Computed values

1. GaAlAsSb (R3m), +2% biaxial strain in the (10-10) plane, other dimensions held: GGA-PBEsol (remark: without LO-TO splitting) top optical phonon 311 cm⁻¹